a cubic MgPd(110)/cubic ZnS(110) Schottky contact was studied in r2SCAN+rVV10 with HSE06 band edges (remark: this method failed a lab check: a barrier's change between two metals on one substrate), where its Schottky barrier to the conduction band equals 1.20 eV and its Schottky barrier to the valence band equals 2.21 eV.
cubic Rb2SnCl6(110) covered by cubic CaS(100) was studied in r2SCAN+rVV10 with HSE06 band edges, where its valence band discontinuity ΔEv (positive if higher in CaS) equals 2.98 eV and its conduction band discontinuity ΔEc (positive if higher in CaS) equals 2.60 eV.
amorphous SiO2/largely crystalline HfO2 with a layer of Zr-Pm oxide containing 75% Zr and 25% Pm was studied in r2SCAN with HSE06's opening (remark: a learned potential made the glass; 4f levels left out), where its computed Eg(slab) equals 5.012 eV.
cubic GaN(110) deposited on spinel Ag2MoO4(110) was studied in r2SCAN+rVV10, where its interface separation energy equals 1.44 J m⁻², its shortest interatomic distance across the interface equals 1.88 Å and its potential step due to the interface dipole equals -0.43 eV.
monolayer arsenene on Ru(0001) was studied in r2SCAN+rVV10, where its work of adhesion W_adh for rigid separation equals 2.046 J m⁻², its sheet-to-surface distance equals 2.282 Å, its WF of the contact equals 5.152 eV and its vacuum level shift on adding the 2D layer equals -0.559 eV.
monolayer PbI2 contacted by Cu(110) was studied in r2SCAN+rVV10 with HSE06 band edges (remark: this method failed a lab check: a barrier's change between two contacts, against spectra), where its Schottky barrier to the valence band equals 2.791 eV.
Within r2SCAN+rVV10, Pm-3m ScF3(110) on P63/mmc AgAlO2(10-10) is found to have an interface separation energy of 0.69 J m⁻², a shortest interatomic distance across the interface of 1.83 Å and a potential step due to the interface dipole of 2.43 eV.
Within r2SCAN+rVV10 with HSE06 band edges, a cubic Fe(110)/orthorhombic MoO3(100) Schottky contact (remark: this method failed a lab check: a barrier's change between two metals on one substrate) is found to have a Schottky barrier to the conduction band of 0.16 eV and a Schottky barrier to the valence band of 3.04 eV.
rhombohedral YOF(01-12) deposited on fcc Au(111) was studied in r2SCAN+rVV10 (remark: this method missed its lab check), where its bulk static dielectric constant of the film material along the film normal equals 12.1 and its ion-clamped dielectric constant of the film's bulk crystal perpendicular to the film plane equals 3.31.
an InAs0.5625P0.4375/InAs0.0625P0.9375 heterostructure on a (001) InAs0.0625P0.9375 substrate was studied in HSE06 + SOC, where its conduction band discontinuity ΔEc (positive if higher in InAs0.0625P0.9375) equals 0.231 eV, its valence band discontinuity ΔEv (positive if higher in InAs0.5625P0.4375) equals 0.309 eV, its computed energy gap of InAs0.5625P0.4375 equals 0.765 eV and its computed energy gap of InAs0.0625P0.9375 equals 1.305 eV.
As measured, Pd on PbO has a Schottky barrier for electrons of 0.96 eV (300 K). the interface between Pd(111) and PbO(001) (litharge type) was studied in r2SCAN+rVV10 with HSE06 band edges, where its Schottky barrier to the conduction band equals 0.97 eV.
CsCl-type NdZn(100) deposited on β-Mg2V2O7(001) was studied in r2SCAN+rVV10, where its shortest interatomic distance across the interface equals 2.23 Å and its potential step due to the interface dipole equals -1.20 eV.
Fm-3m Co2FeAl(100) on R-3m NaLuS2(10-14) was studied in r2SCAN+rVV10 (remark: this method failed a lab check: work of separation), where its interface separation energy equals 1.28 J m⁻².
Within r2SCAN meta-GGA, Sn on a HfSiO4 substrate (remark: a learned potential made the glass; this method failed a lab check: effective work function on HfO₂) is found to have an effective work function of the metal on the dielectric of 4.613 eV.
cubic GaAs(110) deposited on cation-ordered rock-salt Li3NbO4(110) was studied in r2SCAN+rVV10, where its interface separation energy equals 0.58 J m⁻², its shortest interatomic distance across the interface equals 1.99 Å and its potential step due to the interface dipole equals 1.27 eV.
a PtSn/GaN(10-10) stack was studied in r2SCAN with HSE06 band edges (remark: this method failed its lab check), where its Schottky barrier to the conduction band equals 1.31 eV and its Schottky barrier to the valence band equals 1.85 eV.
L12 NbIr3(111) deposited on orthorhombic Al4CO4(010) was studied in r2SCAN+rVV10 (remark: this method failed a lab check: work of separation), where its interface separation energy equals 2.37 J m⁻².
Within r2SCAN+rVV10, orthorhombic SrZrO3(010) deposited on cubic RuAl(100) (remark: this method missed its lab check) is found to have a normal component of the film's electronic dielectric tensor of 4.25.
AlAs0.3125Sb0.6875/In0.625Ga0.375As on InP(110) was studied in HSE06 + SOC, where its conduction band discontinuity ΔEc (positive if higher in In0.625Ga0.375As) equals -0.790 eV, its valence band discontinuity ΔEv (positive if higher in AlAs0.3125Sb0.6875) equals 0.163 eV, its computed energy gap of AlAs0.3125Sb0.6875 equals 1.180 eV and its computed energy gap of In0.625Ga0.375As equals 0.553 eV.
Nb5Si3 on Si(001), with segregated F was studied in r2SCAN meta-GGA, where its interfacial energy γ equals 0.74 J m⁻².
Ir(111) on C(111) (diamond structure) was studied in r2SCAN+rVV10, where its separation between the metal and substrate slabs equals 1.95 Å.
the interface between Pb(001) and WO2(111) (tugarinovite type) was studied in r2SCAN+rVV10, where its work of interfacial separation per unit area equals 0.75 J m⁻², its work of adhesion (lesser of the work of separation and twice the metal surface energy) equals 0.75 J m⁻², its contact angle equals 52 ° and its separation between the metal and substrate slabs equals 2.24 Å.
sevenfold CoSi2(001)/Si(001) interface with C substituted for Si (1.69×10¹⁴ per cm²) was studied in r2SCAN meta-GGA (remark: another sort of site lies lower; the contact is strongly strained; an idealized interface; this method failed its lab check), where its energy change on moving the impurity from bulk silicon to the interface equals 0.05 eV, its energy to transfer the dopant from the CoSi2 interior to the interface equals -2.21 eV and its site energy inside CoSi2 with respect to that inside Si equals 2.26 eV.
the interface between Pt(111) and VN(110) (rock salt type) was studied in r2SCAN+rVV10, where its work of interfacial separation per unit area equals 3.51 J m⁻², its work of adhesion (lesser of the work of separation and twice the metal surface energy) equals 3.51 J m⁻², its contact angle equals 48 ° and its separation between the metal and substrate slabs equals 2.05 Å.